Calculated properties

| Compound | Symmetry | System | Functional | Remark | Surface energy γ [J/m2] |
|---|---|---|---|---|---|
| WNi4 | I4/m | (110) surface, 12.0 Å film | MEAM (force field) | - | 1.88 |
| ordered AlP0.5As0.5(11-20) surface | P3m1, no. 156 | 9.9-Å-thick slab | vdW-DF-C09 | doubtful: it includes the strain energy of another functional's geometry | 0.98 |